r²SCAN+rVV10 gives a shorted capacitor of tetragonal (P4mm) PbZr0.5Ti0.5O3 (001) between Cu(001) electrodes (17 cation planes thick, ending in (Zr,Ti)O2, ordered alloy, fcc Cu strained to fit the film, abrupt single-domain model, at the interface that the polarization points toward) (remark: not checked against measurements) a film–electrode spacing, measured from the outermost cations to the first electrode plane of 2.36 Å, a first-layer buckling of the electrode of 0.31 Å, a QTAIM charge per unit area on the closer half of the electrode of -1.40 e/nm², a mean Bader charge on the outermost oxygen atoms of the film of -1.27 e and a max. height of film O above the film's terminating cation layer of -0.29 Å. r²SCAN+rVV10 predicts that the LaNiO₃(001)/wz-AlN(0001)/LaNiO₃(001) heterostructure in short circuit with NiO₂ electrode termination at both interfaces (8 cation planes thick, cubic perovskite LaNiO3 strained to fit the film, single domain, at the interface that the polarization points toward) (remark: not checked against measurements; an electrode reconstructed; an interface reacted) has a film–electrode spacing, measured from the outermost cations to the first electrode plane of 1.94 Å, a first-layer buckling of the electrode of 0.75 Å, a QTAIM charge per unit area on the closer half of the electrode of -7.37 e/nm², a mean Bader charge on the outermost nitrogen atoms of the film of -2.37 e and a max. height of film N above the film's terminating cation layer of -0.52 Å. r²SCAN+rVV10 predicts that the SrIrO₃(001)/wz-AlN(0001)/SrIrO₃(001) heterostructure in short circuit with SrO electrode termination at both interfaces (8 cation planes thick, cubic perovskite SrIrO3 strained to fit the film, abrupt single-domain model, at the interface that the polarization points away from) (remark: not checked against measurements; an electrode reconstructed) has a film–electrode spacing, measured from the outermost cations to the first electrode plane of 2.96 Å, a first-layer buckling of the electrode of 0.54 Å, a QTAIM charge per unit area on the closer half of the electrode of 3.68 e/nm², a mean Bader charge on the outermost nitrogen atoms of the film of -2.20 e and a max. height of film N above the film's terminating cation layer of 0.58 Å. r²SCAN+rVV10 gives (0001)-oriented wurtzite AlN between shorted (111)-oriented silver electrodes (8 cation planes thick, fcc Ag strained to fit the film, abrupt single-domain model, at the interface that the polarization points away from) (remark: not checked against measurements; the electrode is strained by up to 5.3%; an electrode reconstructed) a film–electrode spacing, measured from the outermost cations to the first electrode plane of 2.70 Å, a first-layer buckling of the electrode of 0.16 Å, a QTAIM charge per unit area on the closer half of the electrode of 2.84 e/nm², a mean Bader charge on the outermost nitrogen atoms of the film of -2.09 e and a max. height of film N above the film's terminating cation layer of 0.58 Å. r²SCAN+rVV10 predicts that a shorted capacitor of polar (Pca21) Hf0.5Zr0.5O2 (001) between W(110) electrodes (8 cation planes thick, ordered alloy, bcc W strained to fit the film, single domain, polarization counted from cubic fluorite, with Si in place of all the outermost cations at its top interface, polarized toward the top interface, at the interface that the polarization points toward) (remark: not checked against measurements; the film reconstructed here) has a film–electrode spacing, measured from the outermost cations to the first electrode plane of 2.37 Å, a first-layer buckling of the electrode of 0.32 Å, a QTAIM charge per unit area on the closer half of the electrode of 4.20 e/nm², a mean Bader charge on the outermost oxygen atoms of the film of -1.46 e and a max. height of film O above the film's terminating cation layer of 1.18 Å. r²SCAN+rVV10 predicts that an MFM capacitor of tetragonal (P4mm) BaTiO₃ (001) with its Ir-terminated IrAl(001) top and bottom electrodes shorted (16 cation planes thick, ending in TiO2 below and BaO above, CsCl-type IrAl strained to fit the film, abrupt single-domain model, polarized away from the top interface, at the interface that the polarization points away from) (remark: not checked against measurements; the electrode is strained by up to 6.2%) has a film–electrode spacing, measured from the outermost cations to the first electrode plane of 2.66 Å, a first-layer buckling of the electrode of 0.25 Å, a QTAIM charge per unit area on the closer half of the electrode of 0.09 e/nm², a mean Bader charge on the outermost oxygen atoms of the film of -1.20 e and a max. height of film O above the film's terminating cation layer of 0.46 Å. r²SCAN+rVV10 predicts that a polar Pca2_1 Hf₀.₅Zr₀.₅O₂(001) slab between two RuAl(110) electrodes held at the same potential (4 cation planes thick, ordered alloy, CsCl-type RuAl strained to fit the film, abrupt single-domain model, polarization counted from cubic fluorite, at the interface that the polarization points toward) (remark: not checked against measurements; the film reconstructed here) has a film–electrode spacing, measured from the outermost cations to the first electrode plane of 2.42 Å, a first-layer buckling of the electrode of 0.53 Å, a QTAIM charge per unit area on the closer half of the electrode of 0.57 e/nm², a mean Bader charge on the outermost oxygen atoms of the film of -1.38 e and a max. height of film O above the film's terminating cation layer of 0.90 Å. r²SCAN+rVV10 gives an MFM capacitor at V = 0 (film: Pca21 HfO₂ (001), both electrodes: Ir (111)) (8 cation planes thick, fcc Ir strained to fit the film, abrupt single-domain model, polarization counted from cubic fluorite, at the interface that the polarization points toward) (remark: not checked against measurements; the electrode is strained by up to 6.4%) a film–electrode spacing, measured from the outermost cations to the first electrode plane of 2.44 Å, a first-layer buckling of the electrode of 0.04 Å, a QTAIM charge per unit area on the closer half of the electrode of -2.12 e/nm², a mean Bader charge on the outermost oxygen atoms of the film of -1.18 e and a max. height of film O above the film's terminating cation layer of 0.34 Å.